Nb5Te2 in I4/mmm | PET-OMAD-S (machine-learned potential) (remark: doubtful: it includes the strain energy of another functional's geometry) | formation energy from the elements: -0.3 eV per atom